[r²SCAN+rVV10] otherwise clean Si(001)-(2×1) with one subsurface Sn atom directly below the reaction site, reaction Cl* + H* → HCl(g) (recombinative desorption) at the two atoms of one dimer (Si-Cl and Si-H), surface cell area 2.36 nm² (remark: the saddle may be that of another motion): TS distance between the Cl and H atoms that become bonded = 1.29 Å, R(Si-H) in the transition-state geometry, bond broken = 3.55 Å, R(Si-Cl) in the transition-state geometry, bond broken = 2.74 Å, lower limit of the transition-state imaginary frequency = 121 1/cm
[HSE06] Pd2SrGe2 (space group I4/mmm, #139), r2SCAN lattice parameters and atomic positions: Fermi velocity averaged over the Fermi surface = 7.91 ×10⁵ m/s
[transition-state theory on r²SCAN+rVV10] a-SiO2 (4.1 OH/nm²), reaction phenol → OPh* + H* (by O-H scission, opening one of the surface's Si-O bonds), cell footprint 1.45 nm², gas pressure set to 10 Pa (remark: this method missed its lab check on sticking probabilities; a lower path may exist; one patch of a glass that a learned potential made; the adsorbed and transition states count from slightly different forms of the surface; the slab has a lower form; with estimated vibrations): log₁₀ of the Arrhenius prefactor for the surface reaction starting from the adsorbed state, in s⁻¹, at 250 °C = 13.3, log10 of the surface reaction rate constant relative to the adsorbed state, k in s⁻¹, T = 250 °C = -1.1
[r²SCAN+rVV10] amorphous WO3 surface bearing 4.1 OH groups per square nanometer, a model of the native oxide on W metal, reaction O-H* + Ru(EtCp)2 → O-Ru(EtCp)* + EtCpH (Ru(EtCp)2 = bis(ethylcyclopentadienyl)ruthenium) at a full inhibitor layer of bis(dimethylamino)dimethylsilane (bound by SiMe2(NMe2)2 + 2 H* → SiC4H13N* + C2H7N; 2.0 per nm²), less one molecule per cell,, 1.46 nm² surface unit cell (remark: not checked against measurements; from a constrained structure, not a true saddle; one patch of a glass that a learned potential made): apparent barrier (transition state vs. separated reactants) = 0.76 eV, activation barrier from the adsorbed state = 1.85 eV, change in transition-state energy on inhibition, inhibited minus uninhibited, most favourable site on each surface = 0.89 eV
[DD-r²SCAN] 4H-SiC (space group P63mc), F on C's site next to a vacancy of Si, in its lowest form at each charge (remark: its two charges lie on unlike sites or axes; not checked against measurements): (0/+) defect level above the top of the valence band = 1.91 eV, shift per unit pressure of the (+1/0) defect level measured from the valence band edge, ET − EV = 4 meV/GPa, rate of change with pressure of EC − ET for the (+1/0) level = -1 meV/GPa
[r²SCAN+rVV10] pristine Ru(0001), reaction HfCpCl3 → C5H4Cl3Hf* + H* (by C-H scission; HfCpCl3 = trichloro(cyclopentadienyl)hafnium) at a full inhibitor layer of bis(dimethylamino)dimethylsilane (bound by SiMe2(NMe2)2 → SiC6H17N2* + ½ H2; 1.9 per nm²), 1.57 nm² surface unit cell (remark: the inhibitors move aside, over an unknown barrier): reacting C-H distance at the transition state = 1.49 Å, reacting H-Ru distance at the transition state = 1.68 Å, reacting C-Ru distance at the transition state = 2.10 Å
[r²SCAN] AlTiN2 (space group I41/amd, #141), Cu diffusing interstitially, alloy with an ordered atomic arrangement: net Bader charge of the Cu atom in the transition state = 0.23 e, m_Cu at the TS = 0.0 μ_B, relaxation volume at the saddle point = 18.4 Å³, d_min(Cu-N) at the TS = 1.80 Å, d_min(Cu-Al) at the TS = 1.98 Å, d_min(Cu-Ti) at the TS = 2.13 Å
[r²SCAN+rVV10] mono-H-terminated Si(100)-(2×1) (one H bonded to each dimer atom), etch step (*Si)2(*SiH)GeH + H(g) → (*Si)(*SiH)GeH2 + *Si• (H• breaking the Ge-Si back bond, from the Ge side; Ge in place of the reacting Si atom), surface unit cell of 1.18 nm²: ZPE correction to the reaction energy (separated reactants → product) = 0.18 eV
[PBEsol (partly with r²SCAN force constants) + T-matrix and Boltzmann transport] zinc blende AlAs, Mg_Al, net charge -1 per defect, number density 1 x 10^20/cm^3, scattering by free charge carriers excluded (remark: the same calculation in r2SCAN missed its lab check on dopants that give free carriers; the defect's scattering is probably a little low): lattice thermal conductivity κL at room temperature including only the force-constant perturbation of the defect = 43.5 W m⁻¹ K⁻¹
[RPBE//r²SCAN+rVV10] bulk solid phase of LaCl3 (space group P63/m), etch reaction LaCl3(s) + CH3COOH(g) → LaCl2(CH3COO)(g) + HCl(g) (remark: only r2SCAN+rVV10 has a lab check's verdict): overall energy of reaction per atom etched = 1.31 eV
[r²SCAN] O-site F in amorphous In-Ga mixed oxide ([In]:[Ga] = 3:1), Fermi level at the conduction band edge, reference states ½F2 and ½O2, oxygen site with original nearest neighbors Ga (1.82 Å) and In (2.23, 2.24 Å) (remark: a learned potential made the glass; not checked against measurements; one site in one model): formation energy in charge state +1 = -1.17 eV
[r²SCAN] non-crystalline In–Ga–Zn oxide with [In]:[Ga]:[Zn] = 1:2:1, H atom (neighbours Ga at 1.58 Å (which has 3 O); nearest O at 2.69 and 2.72 Å) at an O vacancy holding one H (charge 0; as H on metal; the missing O was bonded to 3 In and 1 Ga; nearest metals Ga at 2.2 Å, In at 2.4 Å, In at 2.5 Å, In at 2.6 Å and Zn at 3.1 Å) (remark: a learned potential made the glass; it may ionize in a larger cell; this form is never the stable one in HSE06): Ns↑ − Ns↓ in the atom's PAW sphere = 0.005 electrons
[HSE06 on r²SCAN geometries] excess Ir atom in non-crystalline Al2O3, defect charge +2, EF at mid-gap, mean over cells (lowest-energy site in each) (remark: not checked against measurements; a learned potential made the glass; the glass settled further in some cells): insertion energy relative to an isolated Ir atom = -2.46 eV
[ωB97X-D3(BJ)] gaseous InH2(NMe2)⁻, doublet, anion of: (dimethylamido)dihydridoindium: In Hirshfeld charge = -0.06 e, Hirshfeld charge on each terminal H atom bonded to the central In = -0.22 e, Hirshfeld partial charge of the N(CH3)2 ligand = -0.50 e, Hirshfeld spin population ρ_spin(In) = 0.75, Hirshfeld spin density on each terminal H of the central In atom = 0.07, dimethylamido ligand spin population from Hirshfeld analysis = 0.12
[RPBE-D3//r²SCAN+rVV10] HfI4(ads) on surface-fluorinated monoclinic-phase HfO2(-111) with 18.3 F per 100 Å², molecular adsorption, coverage 0.76 nm⁻² (remark: not checked against measurements; the surface is metastable, as it has a lower form; at best metastable, as a reacted form is lower in r2SCAN+rVV10; a bond of the surface opens): adsorbate binding energy Eb (more negative = stronger binding) = -0.25 eV
[ωB97M-V//PBE0-D3(BJ)] gas-phase reaction Al(CH3CH(CH2)CH3)3 → Al(CH3CH(CH2)CH3)2 + CH3CH(CH2)CH3 (remark: not checked against measurements): heat of reaction, ΔH, at 298 K = 343.8 kJ/mol
[transition-state theory on HSE06-D3(BJ)//r²SCAN+rVV10] Si0.5Ge0.5(100)-(2×1), with one Cl on each dimer atom, etch step (*Ge)(*Si)(*SiCl)GeCl + HCl(g) → (*Si)(*SiCl)GeCl2 + *GeH (HCl breaking the Ge-Ge back bond), at the Ge that starts bonded to Cl at 2.16, Si at 2.40, Si at 2.47 and Ge at 2.44 Å, whose 2.44 Å bond breaks, 1.22 nm² cell (remark: r2SCAN+rVV10 missed its lab check on barriers; a lower path may exist; one random arrangement of the alloy): log10 of the reaction rate per free site in s⁻¹ from the gas phase at 1 Torr and 25 °C = -27.8, log10 of the reaction rate per free site in s⁻¹ from the gas phase at 1 Torr and 250 °C = -14.7, log10 of the reaction rate per free site in s⁻¹ from the gas phase at 1 Torr and 600 °C = -7.6, log10 of the rate constant in s⁻¹ for reaction from the adsorbed state at 25 °C = -21.5, log10 of the rate constant in s⁻¹ for reaction from the adsorbed state at 250 °C = -7.5
[r²SCAN-D4//ωB97X-D3(BJ)] gas-phase dissociative electron attachment e⁻ + Mo(NtBu)2(NH2)2 → Mo(NtBu)(NH2)2⁻ + NtBu (remark: not checked against measurements): thermochemical threshold at 0 K = 4.26 eV
[optB88-vdW//rev-vdW-DF2] the reaction CH3NHC* → CH3NC* + H* on Cu(111) (remark: not checked against measurements): ΔE_rxn (species adsorbed separately) = -0.03 eV
[HSE06-D3(BJ)//r²SCAN+rVV10 with a CCSD(T) cluster correction] amorphous Si3N4 functionalized with NH2 (4.3/nm²) and NH (4.3/nm²), etch step (*N)3SiF + HF(g) + H2O(g) → (*N)2SiF2 + *NH + H2O(g) (HF breaking the Si-N back bond, with H2O as the proton's relay), fourfold-coordinated Si, initially 1.61 Å from F and 1.74/1.74/1.75 Å from its N neighbors, 1.74 Å bond dissociates, 1.16 nm² simulation cell (remark: not checked against measurements; its edge-sharing tetrahedra may be unusually reactive; one patch of a glass that a learned potential made; one site of one small amorphous model; the surface is metastable, as it has a lower form): reaction energy ΔEr (free reactants → free products) = -1.09 eV, reaction energy from separated reactants to adsorbed products = -1.74 eV, E_des of the gaseous product = 0.65 eV
[PBE0-D3(BJ)/SMD//B3LYP-D4] cleavage of the Ge–Si bond by aqueous F⁻ in the GeH(SiH3)2-SiH3 cluster model of SiGe, 3 additional explicit water molecules, 1 M etchant, direct pathway without an adduct, not the lowest path found (remark: this method missed its lab check; rough, as a constrained structure stands in for a saddle; ωB97M-V's barriers for Ge and SiGe are far above those from measured etch rates): ΔG‡(25 °C, largest rise from reactants or any earlier minimum) = 187.0 kJ/mol
[r²SCAN+rVV10//rev-vdW-DF2] AlI adsorbed on IrAl(110) exposing both Al and Ir atoms (remark: the same calculation in rev-vdW-DF2 missed its lab check): adsorption energy ΔE_ads (exothermic negative) = -3.99 eV, E_form (ref. Al(s), HI(g), H2(g)) = -3.14 eV
[ωB97X-D3(BJ)] gaseous GaMe2Cl⁺, doublet, cation of: chlorodimethylgallium: highest Hirshfeld spin population among the methyl ligands = 0.69, Hirshfeld spin population ρ_spin(Cl) = 0.06
[HSE06] O vacancy in W(110)/m-HfO2(010)/W(110), interface #1, 9.7 Å from the electrode's outermost atomic layer, in the monoclinic phase of HfO2, CN = 3 (Hf), 9.4×10¹³/cm² (remark: one site in one model): charge state at the electrode Fermi level = 1 e, defect-to-electrode electron transfer (Bader charge analysis) = 0.27, minimum Hf-Hf distance across the vacant site = 3.44 Å
[ωB97M-V//ωB97X-D3(BJ)] Cl loss from TiCl3(OSiH3)⁺ to give TiCl2(OSiH3)⁺ in the gas phase (remark: not checked against measurements; the ion is at best metastable): dissociation energy D_0 = 1.42 eV
[rev-vdW-DF2] TaBr2 adsorbate on Al3Ta(110), Al-terminated: net QTAIM charge on the adsorbate = -0.53 e, work-function difference between the surface with and without the adsorbate, one adsorbate per 1.4 nm² = 0.61 eV, top harmonic vibrational frequency of the adsorbed species = 219 1/cm
[HSE06 on r²SCAN geometries] InGaZnO4 with an amorphous structure, Zn atom (bonded to 4 O at 1.91 to 2.05 Å), sample 6, generated by quenching, no defect introduced (remark: such values missed their lab check; a learned potential made the glass): zinc-67 quadrupolar coupling C_Q = 47.7 MHz
[HISS] V_O with added Cl near the a-Al2O3/a-InGaZnO4 interface, 2.4 Å from interface 1 on the amorphous InGaZnO4 side (remark: one site in one model; a nearby site is lower; a lower state of another sort isn't counted; a lower structure may be missing; not checked against measurements): energy released on binding a free Cl atom, with the Fermi level at the valence-band maximum of amorphous InGaZnO4 = 0.57 eV, binding energy of Cl relative to a free Cl atom (positive if bound), Fermi level at midgap of amorphous InGaZnO4 = 2.35 eV
[RPBE on r²SCAN geometries] RuAl (space group Pm-3m), Pt on Al's site, rich limits set by the pure elements or spontaneous vacancies, ignoring other compounds (remark: not checked against measurements): defect formation energy of dissolved Pt, Ru-rich chemical potentials, bulk Pt reference = 0.46 eV, defect formation energy of dissolved Pt, Al-rich chemical potentials, bulk Pt reference = 1.73 eV
[r²SCAN with semicore states] non-crystalline In–Ga–Zn oxide with [In]:[Ga]:[Zn] = 1:3:2, O atom (bonded to 1 In, 1 Ga and 1 Zn at 1.85 to 2.11 Å), sample 2, generated by quenching, no defect introduced (remark: such values missed their lab check; a learned potential made the glass): ¹⁷O quadrupole coupling constant (C_Q) = 4.90 MHz
[r²SCAN+rVV10] one yttrium atom on a suspended hexagonal BN single layer with a four-atom nanopore centred on a missing B site, its three neighbours also missing (remark: not checked against measurements; leaving the opening costs more): through-sheet diffusion barrier from where the atom lands = 0.06 eV
[HSE06 on r²SCAN+rVV10 geometries] wurtzite Al0.75Sc0.25N doped with 16.7% Ga on the cation sites, (0001) film, 0% epitaxial strain, one Al28Sc12Ga8N48 SQS supercell (remark: this method missed its lab check): calculated energy gap (counting any defect levels) = 4.79 eV